Simulation summary

* CsFe2As2 (I4/mmm): DFT-r2SCAN energy of formation -0.4 eV/atom
* tetragonal Al₅Hf₄ (I4/mmm): DFT-r2SCAN energy of formation -0.4 eV/atom